{"compound": "Ti2SnO6", "space_group": "P-31m", "method": "SevenNet-0 (machine-learned potential)", "B0 [GPa]": 192}
{"compound": "monoclinic CaMgCo3O8", "space_group": "Cm, #8", "method": "SevenNet-0 (machine-learned potential)", "B0 [GPa]": 96}